DFT results

We ran LAK + Landauer transport on Sn-doped Σ5 (210)[001] symmetric tilt grain boundary in fcc Rh (substituting for Rh, 3.1 solute atoms per nm²) (remark: the same calculation in r2SCAN missed its lab check on pure metals' clean boundaries; may not be converged) and found that its specific resistance added to the clean boundary's is 0.166 fΩ m², its specific resistance is 0.467 fΩ m², its mean electron reflection probability is 52.6 % and its Landauer conductance per area is 1.124 ×10¹⁵ S/m².
When gaseous Ta(NtBu)F2⁻ (anion of: (tert-butylimido)difluorotantalum) is calculated with ωB97M-V//ωB97X-D3(BJ), the ground-state spin multiplicity is 1.
When the band of the O-H stretch of hydrogen-bonded OH bonded to Si (the higher in wavenumber of 2 such; one mode per cell) at the reacting site before the step O-H* + SiMe2(NMe2)2 → O-SiMe(NMe2)2* + CH4 on amorphous SiO2 slab bearing 4.1 OH per square nanometer of surface (1.5 nm² cell) is calculated with rev-vdW-DF2 (remark: such values missed their lab check in r2SCAN+rVV10; one small patch, and a learned potential made the glass), the harmonic wavenumber is 3445 cm-1.
We ran PBEsol on r²SCAN+rVV10 geometries on rutile TiO2 with 1 Si for Ti in 8 formula units ((110) film at -2% biaxial strain, space group C2/m, the ideal rutile cell's axes a ≤ b) (remark: not checked against measurements; for one orientation of the dopants) and found that its mean Born effective charge of O along a is -2.76 e, its mean Born effective charge of O along b is -2.76 e and its mean Born effective charge of O along c is -3.40 e.